## Lu2ZnPtO6 (C2/m)
MACE-MPA-0 (machine-learned potential) results
energy of formation: -2.34 eV per atom

## NbRh2Zn (I4/mmm)
PET-OMat-S (machine-learned potential) results
energy of formation: -0.51 eV per atom

## VPt2Se5Te (P3m1)
HSE results
remark: doubtful: it includes the strain energy of another functional's geometry
energy of formation: -0.54 eV per atom

## PdSiP2 (Ima2)
MACE-MPA-0 (machine-learned potential) results
energy of formation: -0.24 eV per atom